DFT results

| formula | case | theory | remark | result |
|---|---|---|---|---|
| bare Cu2O(111) | ordered monolayer of the thiol C8H18S (R-SH → RS* + H*, R = octyl, H* on a surface anion), 3.23 molecules per nm², 1 per cell | BEEF-vdW on rev-vdW-DF2 geometries | this kind of calculation missed its lab check; such changes were mostly too negative; a non-stoichiometric surface may be more stable; includes a rearrangement of the surface | change in work function after coating, taken as the vacuum-level step with band bending neglected -1.19 eV |
| gaseous AlH2(NEt2) | name: (diethylamido)dihydridoaluminium | PBE0-D3(BJ)//ωB97X-D3(BJ) | - | vertical ionization potential 8.20 eV |
| underdense amorphous InGaZnO<sub>4</sub> of density 5.24 g/cm³ | In atom (bonded to 6 O at 2.13 to 2.35 Å), non-defective cell, melt-quench realization 7 | LAK on r2SCAN geometries | such values missed their lab check, which had only other elements; a learned potential made the glass | ¹¹⁵In nuclear quadrupole coupling constant (C_Q) -161 MHz |
| gaseous NiClBr⁻ | doublet, anion of: bromochloronickel | ωB97X-D3(BJ) | - | harmonic vibrational frequency of mode 1 of 4 (ascending order) 42 cm-1; harmonic vibrational frequency of mode 2 of 4 (ascending order) 88 cm-1; harmonic vibrational frequency of mode 3 of 4 (ascending order) 220 cm-1; harmonic vibrational frequency of mode 4 of 4 (ascending order) 375 cm-1 |
| gas-phase ligand exchange MoH2Cp2 + Al(CH3)3 → MoH(CH3)Cp2 + AlH(CH3)2 | - | r2SCAN-D4//ωB97X-D3(BJ) | not checked against measurements | molar reaction enthalpy Δ<sub>r</sub>H at T = 298 K 84.1 kJ/mol |
| ZrO<sub>2</sub>:Bi (Pca2₁, 12.5% cation-site substitution, 3.12% of O sites vacant for charge balance) | stress-free, Zr<sub>28</sub>Bi<sub>4</sub>O<sub>62</sub> SQS supercell, one configuration | HSE06 hybrid DFT | - | direction-averaged clamped-strain static permittivity 28.4; ε<sub>11</sub>^S (static, a = long axis) 23.6; static dielectric tensor component ε<sub>22</sub> at constant strain 29.1; ε<sub>33</sub>^S (static, polar axis c) 32.6 |
| germanium dangling bond with two Ge neighbors and one O neighbor, near the interface between Ge(001) and HfO<sub>2</sub> | 0.4 Å into the Ge from interface 2, the lower (001) face of Ge against HfO2, total charge +1, reaction: Ge-H + H on an anion → bare Ge + H2 | r2SCAN meta-GGA | one path at one site in one model; the end is hardly a minimum; the end differs between HSE06 and r2SCAN; not checked against measurements | backward barrier 0.01 eV; ΔE<sub>rxn</sub> 3.02 eV |
| the gas-phase reaction GeCl3(NMe2) → GeHCl3 + MeN=CH2 | - | ωB97M-V//PBE0-D3(BJ) | not checked against measurements | ΔH(298 K) of reaction 117.6 kJ/mol; reaction free energy at 298 K and 1 bar 69 kJ/mol; reaction free energy at 500 K and 1 bar 34 kJ/mol; reaction free energy at 700 K and 1 bar -1 kJ/mol |
| gas-phase dissociative ionization e⁻ + IrCp(PH3) → IrCp + PH3⁺ + 2 e⁻ | - | ωB97M-V//ωB97X-D3(BJ) | not checked against measurements | thermochemical threshold at 0 K 12.14 eV |
| aqueous cleavage of the Ge-Ge bond of Ge(GeH3)(OH)2-GeH3 (a cluster model of germanium) by HF with HCl | 1 M pre-complexed etchant, +3 explicit H2O, associative route | LC-ωPBE-D3(BJ)/SMD//B3LYP-D4 | this method missed its lab check; the change with temperature is unreliable; ωB97M-V's barriers for Ge and SiGe are far above those from measured etch rates | log10 of the pseudo-first-order Eyring rate constant per bond in s⁻¹ at 80 °C and 1 mol/L preassociated etchant -12.1 |
| amorphous HfO2 with 6.7 OH per nm² | reaction O-H* + O-Hf(NEtMe)3* → (O)2Hf(NEtMe)2* + HNEtMe (later ligand exchange; following O-H* + Hf(NEtMe)4 → O-Hf(NEtMe)3* + HNEtMe; the grafted Hf is bonded to two O and one OH of the surface), 1.19 nm² cell | RPBE//r2SCAN+rVV10 | r2SCAN+rVV10 missed its lab check on barriers; one patch of a glass that a learned potential made | E<sub>a</sub> from the start of the path -0.04 eV; E<sub>b</sub>,rev referenced to the adsorbed products 0.44 eV |
| Sn_Ga with added F near the a-Al<sub>2</sub>O<sub>3</sub>/a-InGaZnO<sub>4</sub> interface | 2.5 Å deep in a-InGaZnO<sub>4</sub>, measured from interface 1 | HISS | one site in one model; includes a wider rearrangement of the stack; not checked against measurements | DFT reaction energy of passivation against F<sub>2</sub> molecules, E<sub>F</sub> at mid-gap in amorphous InGaZnO<sub>4</sub> (negative values exothermic) -2.29 eV; ΔE of the reaction defect + HF → passivated defect + 1/2 H<sub>2</sub> at E<sub>F</sub> = midgap of amorphous InGaZnO<sub>4</sub> (ΔE < 0 exothermic) 0.75 eV |